DFT results

A Ga atom (bonded to 4 O; 3.63 Å from the defect) at an O vacancy (charge 0; the missing O was bonded to 1 Ga and 3 Zn; nearest metals Ga at 1.5 Å, Zn at 1.5 Å, Zn at 2.6 Å, Zn at 2.7 Å and Ga at 3.6 Å) in InGaZnO4 (amorphous) was studied in LAK on r²SCAN geometries (remark: such values missed their lab check; a learned potential made the glass), where its quadrupole coupling C_Q of ⁷¹Ga equals -23.7 MHz.

A Ga atom (bonded to 4 O at 1.79 to 1.88 Å) in amorphous In-Ga-Zn oxide (In:Ga:Zn = 2:2:1) (defect-free, quenched sample 3) was studied in LAK on r²SCAN geometries (remark: such values missed their lab check; a learned potential made the glass), where its quadrupole coupling C_Q of ⁷¹Ga equals -24.4 MHz.